ThScMnO5 in P-1, triclinic / r2SCAN+U / max. atomic moment 3.30 Bohr magnetons / μ0M 0.00 T / E(lowest non-FM order) − E(FM) -9.8 meV per magnetic atom